{"compound": "ZnVF5", "space_group": "No. 14", "method": "r2SCAN+U", "mean-field critical temperature [K]": 2.0, "θCW [K]": 2.0}
{"compound": "K3PaSn2Te6", "space_group": "No. 12", "method": "r2SCAN+rVV10", "hole effective mass along the b axis [m0]": 0.57, "a-axis hole mass mh,a [m0]": 0.57}
{"compound": "Y2Pt4Al3Ge", "space_group": "No. 115", "method": "r2SCAN meta-GGA", "Y 4d orbital occupancy per atom": 2.0, "yttrium 4d band centre (filled states only, Fermi level at zero) [eV]": -2.72, "Pt 5d orbital occupancy per atom": 9.0, "platinum 5d band centre (filled states only, Fermi level at zero) [eV]": -4.15, "Al 3p orbital occupancy per atom": 2.2, "aluminum 3p band centre (filled states only, Fermi level at zero) [eV]": -3.66}
{"compound": "CaCu3Zn2", "space_group": "Cmcm", "method": "r2SCAN meta-GGA", "DOS at the Fermi level [per eV per atom]": 0.41}
{"compound": "LaCoGa", "space_group": "No. 62", "method": "r2SCAN meta-GGA", "ΔEf [eV per atom]": -0.4}
{"compound": "Rb4Sc3PuTe8", "space_group": "R-3m", "method": "r2SCAN+rVV10 shifted to the HSE06 gap", "static index of refraction (electronic only)": 2.57, "electronic contribution to the dielectric constant": 6.60, "n(589 nm)": 3.03, "Δn(λ → ∞)": 0.256, "birefringence at a wavelength of 589 nm": 0.633, "E_onset (direct absorption, α = 1/μm) [eV]": 1.99}
{"compound": "ScCu", "space_group": "No. 63", "method": "r2SCAN meta-GGA", "average Bader volume of Sc [Å3]": 12.2, "average Bader volume of Cu [Å3]": 22.8}
{"compound": "Ce3BiTe2", "space_group": "No. 164", "method": "HSE06 hybrid DFT", "theoretical bandgap energy [eV]": 0.0}
{"compound": "AuSn2Se4", "space_group": "No. 9", "method": "HSE06 hybrid DFT", "theoretical bandgap energy [eV]": 0.0}
{"compound": "Nd2Cu(SO4)2(TeO3)2", "space_group": "No. 2", "method": "r2SCAN+U", "Vzz(S) [×10²¹ V/m²]": 2.13, "η of the EFG at S": 0.88, "S NQCC (absolute value) [MHz]": 3.58, "highest nuclear quadrupole resonance frequency of sulfur [MHz]": 2.01}
{"compound": "C12H9O3PSe", "space_group": "No. 161", "method": "HSE06 hybrid DFT", "theoretical bandgap energy [eV]": 4.2}
{"compound": "La6CP2S3", "space_group": "No. 12", "method": "r2SCAN+rVV10", "average Bader volume of La [Å3]": 22.2, "average Bader volume of C [Å3]": 23.0, "average Bader volume of P [Å3]": 30.7, "average Bader volume of S [Å3]": 29.4}
{"compound": "CaZrCu4Al2", "space_group": "No. 187", "method": "r2SCAN meta-GGA", "elastic stiffness C11 [GPa]": 189, "elastic stiffness C12 [GPa]": 61.6, "elastic stiffness C13 [GPa]": 44.5, "elastic stiffness C33 [GPa]": 98.0, "elastic stiffness C44 [GPa]": 39.0}
{"compound": "LiAg2PuO4", "space_group": "No. 10", "method": "r2SCAN shifted to the HSE06 gap", "theoretical absorption onset relative to the band gap [eV]": 0.54, "E_onset (direct absorption, α = 10/μm) [eV]": 3.41, "α_dir(589 nm) [per μm]": 0.00, "photovoltaic efficiency limit of a 0.5 μm film from direct optical transitions [%]": 4.7}
{"compound": "MnPuF6·3H2O", "space_group": "Cc", "method": "r2SCAN+U", "Mn 3d orbital occupancy per atom": 5.1, "centroid of the occupied Mn 3d PDOS (E_VBM = 0) [eV]": -1.93, "Pu 6d orbital occupancy per atom": 1.1, "centroid of the occupied Pu 6d PDOS (E_VBM = 0) [eV]": -5.20, "Pu 5f orbital occupancy per atom": 4.5, "centroid of the occupied Pu 5f PDOS (E_VBM = 0) [eV]": -2.59}
{"compound": "Rb4Au6S5", "space_group": "No. 190", "method": "r2SCAN+rVV10", "Rb 4p orbital occupancy per atom": 6.0, "centroid of the occupied Rb 4p PDOS (E_VBM = 0) [eV]": -10.43, "Au 5d orbital occupancy per atom": 9.6, "centroid of the occupied Au 5d PDOS (E_VBM = 0) [eV]": -2.96, "S 3p orbital occupancy per atom": 4.9, "centroid of the occupied S 3p PDOS (E_VBM = 0) [eV]": -2.55}